At the DD-PBE0 on HSE06 geometries level, Pt on Ti's site in tetragonal SrTiO3 (space group I4/mcm) (charge +1, spin 1/2, about C1 symmetry, nucleus: Ti with 6 O at 1.84 to 2.07 Å, 3.98 Å from the atom with the most spin) (remark: some of the distortion may be the host's own) shows a local spin population from Voronoi analysis of -0.004 electrons.
At the PBEsol on HSE06 geometries level, Nb(Zr)-Fᵢ in baddeleyite (ZrO₂) (charge -2, spin 1, about C1 symmetry, nucleus: Zr with 7 O at 2.03 to 2.30 Å, 3.39 Å from the atom with the most spin) shows a local spin population from Voronoi analysis of 0.016 electrons.
At the PBEsol on HSE06 geometries level, Cu on Y's site in cubic Y2O3 (space group Ia-3) (charge -1, spin 1/2, on the Y site with 6 O at a mean 2.28 Å, about C1 symmetry, nucleus: Y with 6 O at 2.24 to 2.33 Å, 3.57 Å from the atom with the most spin) shows a local spin population from Voronoi analysis of 0.003 electrons.
According to DD-PBE0 on HSE06 geometries, C(N)-Si(N) in beta-Si₃N₄ (space group P6₃/m) (charge +1, spin 1/2, on the N site with 3 Si at a mean 1.73 Å and the N site with 3 Si at a mean 1.73 Å, about C1 symmetry, nucleus: Si with 3 N at 1.70 to 1.72 Å and 1 Si at 2.21 Å, 2.21 Å from the atom with the most spin) (remark: this charge is never the stable one) has a local spin population from Voronoi analysis of 0.036 electrons.
At the hybrid DFT (HSE06) level, Os on Si's site in 4H-SiC (space group P63mc) (4H polytype, charge +2, spin 1, on the quasi-cubic site of Si, about C3v symmetry, nucleus: Si with 4 C at 1.87 to 1.94 Å, 3.16 Å from the atom with the most spin, mean of 9 alike) shows a local spin population from Voronoi analysis of 0.026 electrons, a l = 0 projected spin population in the atom's PAW sphere of 0.004 electrons, a local p-channel spin population (PAW-sphere projection) of 0.015 electrons and a d-orbital spin population in the atom's PAW sphere of 0.002 electrons.
At the DD-PBE0 on HSE06 geometries level, Sr on Al's site in wurtzite AlN (space group P63mc) (charge 0, spin 1/2, about Cs symmetry, nucleus: Al with 4 N at 1.85 to 1.90 Å, 1.9 Å from the atom with the most spin, mean of 2 alike) shows a local spin population from Voronoi analysis of -0.005 electrons.
At the hybrid DFT (HSE06) level, W(Hf) in HfZrO₄ (space group Pc) (polar orthorhombic phase, Hf and Zr in alternate (001) planes, charge 0, spin 1, about C1 symmetry, nucleus: Zr with 7 O at 2.04 to 2.26 Å, 3.44 Å from the atom with the most spin) shows a local spin population from Voronoi analysis of 0.005 electrons, a l = 0 projected spin population in the atom's PAW sphere of 0.002 electrons and a d-orbital spin population in the atom's PAW sphere of 0.003 electrons.
According to r2SCAN on HSE06 geometries, Ti(Hf)-V(O) in zircon-type HfSiO₄ (charge +1, spin 1/2, about Cs symmetry, nucleus: Hf with 8 O at 2.11 to 2.27 Å, 3.62 Å from the atom with the most spin) has a local spin population from Voronoi analysis of 0.003 electrons.
At the PBEsol on HSE06 geometries level, Si(As)-V(As) in ZB GaAs (charge -1, spin 1/2, about C1 symmetry, nucleus: Ga with 4 As at 2.44 to 2.46 Å, 4.12 Å from the atom with the most spin) (remark: this charge is never the stable one) shows a local spin population from Voronoi analysis of 0.027 electrons.
At the r2SCAN on HSE06 geometries level, Mn(Ti) in anatase TiO₂ (charge -1, spin 2, about D2d symmetry, nucleus: Ti with 6 O at 1.92 to 2.02 Å, 3.02 Å from the atom with the most spin, mean of 4 alike) shows a local spin population from Voronoi analysis of 0.016 electrons.
At the PBEsol on HSE06 geometries level, Co(Mg) in B1 MgO (charge +2, spin 1/2, about D3d symmetry, nucleus: Mg with 6 O at 2.07 to 2.13 Å, 2.99 Å from the atom with the most spin, mean of 12 alike) (remark: a mean over unlike nuclei or directions; another electronic state than HSE06's) shows a local spin population from Voronoi analysis of 0.001 electrons.
At the PBEsol on HSE06 geometries level, Sc(Hf)-Zr(Hf) in monoclinic HfO₂ (space group P2₁/c) (charge 0, spin 1/2, about C1 symmetry, nucleus: Hf with 7 O at 2.04 to 2.23 Å, 2.23 Å from the atom with the most spin) shows a local spin population from Voronoi analysis of -0.009 electrons.
At the r2SCAN on HSE06 geometries level, Tc on Ga's site in wurtzite GaN (space group P63mc) (charge +2, spin 1, about C3v symmetry, nucleus: Tc with 4 N at 1.90 to 1.92 Å, part of the defect and with the most spin) shows a local spin population from Voronoi analysis of 1.389 electrons.
At the PBEsol on HSE06 geometries level, P(Si)-P(Si) in Si₂N₂O (space group Cmc2₁) (charge -1, spin 1/2, about C1 symmetry, nucleus: Si with 1 O at 1.63 Å and 3 N at 1.71 to 1.74 Å, 2.98 Å from the atom with the most spin) (remark: this charge is never the stable one) shows a local spin population from Voronoi analysis of 0.015 electrons.
At the DD-PBE0 on HSE06 geometries level, Nb on Ge's site in diamond-cubic Ge (space group Fd-3m) (at the measured lattice, charge -1, spin 1, about Td symmetry, nucleus: Ge with 4 Ge at 2.44 to 2.45 Å, 4.04 Å from the atom with the most spin, mean of 12 alike) shows a local spin population from Voronoi analysis of 0.014 electrons.
According to DD-PBE0 on HSE06 geometries, Mgᵢ in c-Si (charge +1, spin 1/2, about Td symmetry, nucleus: Si with 4 Si at 2.34 to 2.44 Å and 1 Mg at 2.50 Å, 2.5 Å from the atom with the most spin, mean of 4 alike) (remark: probably depends on the cell's size; sensitive to the k-mesh) has a local spin population from Voronoi analysis of 0.016 electrons.
According to hybrid DFT (HSE06), Cd(Ga)-Zn(Ga) in zincblende GaP (space group F4̄3m) (charge -1, spin 1/2, about Cs symmetry, nucleus: P with 2 Ga at 2.31 Å, 1 Zn at 2.36 Å and 1 Cd at 2.55 Å, with the most spin) has a local spin population from Voronoi analysis of 0.322 electrons, a l = 0 projected spin population in the atom's PAW sphere of 0.006 electrons and a local p-channel spin population (PAW-sphere projection) of 0.187 electrons.
According to r2SCAN on HSE06 geometries, N(C)-S(C) in cubic diamond (C) (charge 0, spin 1/2, about Cs symmetry, nucleus: C with 3 C at 1.50 to 1.54 Å and 1 S at 1.68 Å, 1.68 Å from the atom with the most spin, mean of 2 alike) (remark: this charge is never the stable one) has a local spin population from Voronoi analysis of 0.037 electrons.
According to hybrid DFT (HSE06), B(In)-Hᵢ in cubic InP (space group F4̄3m) (charge 0, spin 1/2, about C3v symmetry, nucleus: In with 4 P at 2.54 to 2.55 Å, 2.54 Å from the atom with the most spin, mean of 3 alike) (remark: this charge is never the stable one) has a local spin population from Voronoi analysis of 0.007 electrons, a l = 0 projected spin population in the atom's PAW sphere of -0.003 electrons, a local p-channel spin population (PAW-sphere projection) of -0.004 electrons and a d-orbital spin population in the atom's PAW sphere of 0.008 electrons.
According to hybrid DFT (HSE06), Zn(Sn) in rutile SnO₂ (space group P4₂/mnm) (charge -1, spin 1/2, about Cs symmetry, nucleus: Sn with 6 O at 2.00 to 2.13 Å, 2.13 Å from the atom with the most spin) has a local spin population from Voronoi analysis of -0.006 electrons, a l = 0 projected spin population in the atom's PAW sphere of -0.004 electrons, a local p-channel spin population (PAW-sphere projection) of -0.007 electrons, a d-orbital spin population in the atom's PAW sphere of -0.002 electrons and a f-electron spin density integrated over the atomic PAW sphere of 0.001 electrons.
At the r2SCAN on HSE06 geometries level, Y(La)-Zr(La) in hexagonal La₂O₃ (charge 0, spin 1/2, about Cs symmetry, nucleus: Zr with 5 O at 2.06 to 2.13 Å, part of the defect and with the most spin) (remark: this charge is never the stable one) shows a local spin population from Voronoi analysis of 0.164 electrons.
At the PBEsol on HSE06 geometries level, Sn(Ge)-V(Si) in zincblende SiGe (space group F4̄3m) (an ordered alloy, charge 0, spin 1, about C3v symmetry, nucleus: Si with 4 Ge at 2.40 Å, 5.99 Å from the atom with the most spin, mean of 6 alike) (remark: the ground state is unsure; probably depends on the cell's size) shows a local spin population from Voronoi analysis of 0.013 electrons.
According to PBEsol on HSE06 geometries, Ca on Al's site next to La on Al's site in α-Al2O3 (space group R-3c) (charge 0, spin 1/2, about C1 symmetry, nucleus: Al with 6 O at 1.86 to 1.99 Å, 1.86 Å from the atom with the most spin) has a local spin population from Voronoi analysis of -0.003 electrons.
At the DD-PBE0 on HSE06 geometries level, Ga(Ge)-Si(Ge) in rutile GeO₂ (charge +1, spin 1, about Cs symmetry, nucleus: Si with 6 O at 1.73 to 1.85 Å, part of the defect, 4.62 Å from the atom with the most spin) shows a local spin population from Voronoi analysis of -0.011 electrons.